DFT results

Sb8SeSTe10 in P-1 / HSE06 hybrid DFT (remark: doubtful: it includes the strain energy of another functional's geometry) / ΔE_mix vs. C2/m Sb4SeTe5 and C2/m Sb4STe5: 0.636 meV/atom